Crystal, Symmetry, Functional, Result
Ca2Si, Fm-3m, DFT-r2SCAN, isochoric thermal pressure coefficient γV at 300 K from r²SCAN 1.55 MPa/K
trigonal silver cobalticyanide (Ag3Co(CN)6), P-31m, DFT-r2SCAN, high-frequency dielectric constant 3.25; lowest zone-center optical phonon frequency 41 cm^-1; maximum zone-center phonon frequency with LO-TO splitting 2266 cm^-1
Na2PdTe2, Cmc21, DFT-HSE06, calculated bandgap 1.09 eV
rhombohedral AgBi(CO3)2, R-3, "HSE06, on the structure from r2SCAN", high-frequency dielectric constant (HSE06) 3.53
tetragonal Li2CuAlSi2, P-4m2, DFT-r2SCAN, formation energy from the elements -0.06 eV atom⁻¹
post-perovskite NaIrO3, -, DFT-PBEsol, net magnetization 0.00 μ_B/atom
orthorhombic RuAsO4, Cmmm, DFT-r2SCAN, largest atom-resolved magnetic moment 0.62 μ_B; magnetisation μ0M 0.00 T; magnitude of the spin polarisation of the Fermi-level density of states 0.0 %; ferromagnetic stabilization energy relative to the lowest competing magnetic order -34 meV per magnetic atom
BaPtI6, C2/c, r2SCAN+rVV10, net magnetization 0.00 μ_B/atom
tetragonal RaBaSn2O6, P4/mmm, "r2SCAN, averaged at 300 K", average hole effective mass 2.05 m₀
InTeI, Pnnm, "a calculation of effective masses (r2SCAN on HSE06+D3's structure, without spin-orbit coupling)", average hole effective mass 1.08 m₀; electron density-of-states effective mass 0.23 m₀; electron effective mass in the lightest direction 0.19 m₀; maximum directional electron effective mass 0.34 m₀; splitting between the lowest and next conduction bands at the conduction band minimum 0.66 eV; valence-band DOS effective mass 1.78 m₀
BiInSe2, P4/mmm, r2SCAN with spin-orbit coupling, "E_inv (r2SCAN, negative for inverted bands) -4.07 eV"
trigonal BaInSnH, P3m1, "r2SCAN with independent particles and G0W0's gap, where absorption reaches 1 per μm", E(α = 1 μm⁻¹) 0.86 eV